Simulation summary

crystal & system & theory & length of the Mo-Br bond being cleaved [angstrom] & Mo-Br Mayer bond order (breaking bond) & length of the H-O bond being cleaved [angstrom] & H-O Mayer bond order (breaking bond) & length of the developing molybdenum–oxygen bond [angstrom] & Mayer bond order of the incipient Mo···O bond \\
\hline
gas-phase TS for protolytic formation of Mo(HCOO)Br$_3$ from MoBr$_4$ and HCOOH with release of HBr & on the triplet surface & ωB97X-D3(BJ) & 2.78 & 0.41 & 2.43 & 0.00 & 1.97 & 0.86 \\